formula & system & functional & remark & segregation energy from its most stable site in bulk Ir (negative if bound) (most stable site) [eV] \\
\hline
Ru at the symmetric Σ9 (221)[1$\bar{1}$0] tilt GB in Ir (fcc) & with 1.13 solute atoms per square nanometre & DFT-r2SCAN & this method missed its lab check & -0.06 \\